DFT results

SevenNet-0 (machine-learned potential) run on Pb₄SSnTe₄ in Cm, monoclinic, substitutional arsenic impurity at the tellurium site (site 4 of 4), on 1 of 12 sublattice sites (remark: doubtful: it includes the strain energy of another functional's geometry) finished: substitution energy = 0.78 eV
r²SCAN run on orthorhombic B₂Ru, substitutional indium impurity at the ruthenium site, on 1 of 8 sublattice sites finished: substitution energy = 5.18 eV
HSE run on chalcopyrite As₂CdSn, substitutional yttrium impurity at the cadmium site, on 1 of 8 sublattice sites (remark: doubtful: it includes the strain energy of another functional's geometry) finished: substitution energy = -0.86 eV
r²SCAN run on Na₃O₄Pu in Fmmm, orthorhombic, substitutional cerium impurity at the plutonium site, on 1 of 4 sublattice sites (remark: doubtful: it includes the strain energy of another functional's geometry) finished: substitution energy = -0.26 eV
r²SCAN run on AlCTa₂ MAX phase, substitutional silicon impurity at the aluminum site, on 1 of 8 sublattice sites (remark: doubtful) finished: substitution energy = 0.46 eV
rMS-RPBEl run on AuCo₂Sn₄ in R3̄m, rhombohedral, substitutional nickel impurity at the cobalt site, on 1 of 8 sublattice sites (remark: doubtful: it includes the strain energy of another functional's geometry) finished: substitution energy = -0.56 eV
r²SCAN run on BaO₈V₃ in P2₁/m, monoclinic, substitutional nitrogen impurity at the oxygen site (site 3 of 6), on 1 of 32 sublattice sites finished: substitution energy = 3.87 eV
HSE06+D3(BJ) run on GeS₂Se₄Sn₂ in P3m1, trigonal, substitutional gallium impurity at the tin site (next to 3 S and 3 Se), on 1 of 8 sublattice sites (remark: doubtful: it includes the strain energy of another functional's geometry) finished: substitution energy = 0.68 eV
GGA-PBEsol run on Al₅As₅In₂Sb₂ in Cm, monoclinic, substitutional lead impurity at the indium site (site 2 of 2), on 1 of 6 sublattice sites (remark: doubtful) finished: substitution energy = 1.22 eV
optB88-vdW run on ordered Hf₀.₂Ti₀.₈Te₂ in P3̄m1, trigonal, substitutional arsenic impurity at the tellurium site (site 5 of 5), on 1 of 30 sublattice sites (remark: doubtful: it includes the strain energy of another functional's geometry) finished: substitution energy = 0.71 eV
r2SCAN+rVV10 run on Ti2Pt2Se7Te in Pm, Fe substituting for Pt (next to 5 Se and 1 Te), 1 in 4 finished: substitution energy = 0.77 eV
r²SCAN run on Mo₃Zn in Pm3̄n, cubic, substitutional aluminum impurity at the zinc site, on 1 of 8 sublattice sites finished: substitution energy = -1.27 eV
HSE run on SnYZn in P6₃/mmc, hexagonal, substitutional arsenic impurity at the tin site, on 1 of 12 sublattice sites finished: substitution energy = -0.30 eV
GGA-PBEsol run on SrNi4In2 in I4/mcm, Pb substituting for In, 1 in 8 finished: substitution energy = 0.42 eV
HSE run on Hf₃O₁₂Pb₄Ti in Pm, monoclinic, substitutional aluminum impurity at the lead site (site 3 of 3), on 1 of 8 sublattice sites finished: substitution energy = -0.78 eV
GGA-PBEsol run on CuS₂SeY₄ in P2/m, monoclinic, substitutional tantalum impurity at the yttrium site (next to 2 Cu, 3 S and 1 Se), on 1 of 16 sublattice sites finished: substitution energy = 2.79 eV